First-principles data

| formula | case | method | Bader partial charge on the reacting Si atom in the transition-state structure [e] | Bader partial charge on the reacting H atom in the transition-state structure [e] | Bader partial charge on the reacting Hf atom in the transition-state structure [e] | Bader partial charge on the reacting C atom in the transition-state structure [e] |
|---|---|---|---|---|---|---|
| low-cristobalite SiO2(101) carrying 4.9 Si-H moieties per nm² | reaction Si-H* + Hf(MeCp)2Me(OMe) → Si-Hf(MeCp)2(OMe)* + CH4 (Hf(MeCp)2Me(OMe) = methoxo(methyl)bis(methylcyclopentadienyl)hafnium), 1.63 nm² periodic slab model | r2SCAN+rVV10 | 2.51 | -0.16 | 2.25 | -0.37 |